hybrid DFT (HSE06) run on monoclinic Ca5SSeTe3 [Cm, monoclinic], on the lattice of Sr5Te3SSe finished: average nearest-neighbour interatomic distance = 3.101 Å, mean distance between the calcium site and the 6 closest atoms = 3.245 Å
DFT (PBEsol) run on tetragonal Ba2CrO4 [I4/mmm, tetragonal], on the lattice of Ba2MoO4 finished: average nearest-neighbour interatomic distance = 2.174 Å, mean distance between the chromium site and the 6 closest atoms = 1.963 Å
DFT (r2SCAN) run on rhombohedral Al4AsGa3P6 [R3m, rhombohedral], on the lattice of Ga3Al4P6Sb finished: average nearest-neighbour interatomic distance = 2.402 Å, mean distance between the arsenic site and the 4 closest atoms = 2.451 Å
DFT (r2SCAN) run on monoclinic BaS4Sn2Sr [P2/m, monoclinic], on the lattice of BaSrSn2Se4 finished: average nearest-neighbour interatomic distance = 3.102 Å, mean distance between the sulfur site and the 6 closest atoms = 3.139 Å
DFT (r2SCAN) run on HfPtAl [P63/mmc], on the lattice of TiPtAl finished: average nearest-neighbour interatomic distance = 2.603 Å, mean distance between the hafnium site and the 14 closest atoms = 2.862 Å
hybrid DFT (HSE06) run on hexagonal Al2O4Sr [P6_322, hexagonal], on the lattice of BaAl2O4 finished: average nearest-neighbour interatomic distance = 1.913 Å, mean distance between the strontium site and the 9 closest atoms = 2.914 Å
hybrid DFT (HSE06) run on rhombohedral BiCd2GaO6 [R3, rhombohedral], on the lattice of Cd2AlBiO6 finished: average nearest-neighbour interatomic distance = 2.022 Å, mean distance between the gallium site and the 6 closest atoms = 1.979 Å
r²SCAN+D3(BJ) run on trigonal Pt2S4Se2Sn [P3m1, trigonal], +3% uniaxial strain along [1-100], other dimensions held finished: average nearest-neighbour interatomic distance = 2.488 Å, shortest Se nearest-neighbour distance = 2.487 Å, distance from Se to its farthest first-shell neighbor = 2.696 Å